DFT results

Q: What does LDA give for the neutral Vac_N defect in a sheet of aluminum nitride (AlN) (32-site supercell) (remark: doubtful: the moment doesn't fit the electron count, so bands are partly filled on this k-mesh)?
A: The net magnetic moment of the simulation cell (spin only) is 0.505 Bohr magnetons and the largest single-site spin moment (m_max) is 0.029 Bohr magnetons.

Q: What does SevenNet-l3i5 (machine-learned potential) give for Hf6Co3NiSi6 (Cm)?
A: The transverse elastic wave velocity in the polycrystal is 2.607 km/s and the Debye characteristic temperature from elastic data is 351.1 K.

Task: estimate the MS2 result for N3 Sc2 Y1 (#12).
Answer: theoretical largest energy gap near the Fermi level 0.300 eV and theoretical energy gap between occupied and unoccupied states 0.300 eV

Q: What does EAM (force field) give for Ag1 Fe1 (#123) (remark: doubtful: the cell and its end members may not have kept one structure)?
A: The ΔE_mix vs. Fm3̄m Ag and Fm3̄m Fe is -6.801 meV per atom.

Q: What does PBEsol give for the Ag_Tl defect in Mo3 Se3 Tl1 (#176) (site fraction 1/4)?
A: The theoretical energy gap between occupied and unoccupied states is 0.000 eV.

Task: estimate the PBEsol result for a (110) thin film of Al1 Ru1 (t ≈ 8 Å, outermost Al atoms replaced with Ga).
Answer: D(E) averaged from about 0.2 eV below to about 0.2 eV above E_F 0.929 states/eV per atom

Q: What does PBEsol give for the (001) facet of ordered Zr₀.₅Ti₀.₅O₂ (#13) (5.1 Å thin film)?
A: The electron affinity is 3.34 eV.

Q: What does r2SCAN give for Ge2 O4 S2 Sn1 (#1)?
A: The mean atomic volume is 17.9 Å3/atom.

Q: What does PBE+D3(BJ) give for the Ta_Nb defect (next to 6 S) in ordered NbS₁.₅Se₀.₅ (#156) (site fraction 1/8) (remark: doubtful)?
A: The D(E) averaged from about 0.4 eV below to about 0.4 eV above E_F is 0.670 states/eV per atom.

Task: estimate the PBE result for HfSi2N4 (I-42d).
Answer: mean atomic volume 10.5 Å3/atom

Task: estimate the HSE06@PBE result for a free-standing 2D crystal of Bi1 Sb1 Se2 Te1 (#10) (layer number N = 1).
Answer: IP 5.84 eV

Task: estimate the PET-OMAD-S (machine-learned potential) result for ordered SbSn₀.₇₅Ge₁.₂₅ (#3).
Answer: maximum zone-centre vibrational frequency of the computational cell 150.3 cm⁻¹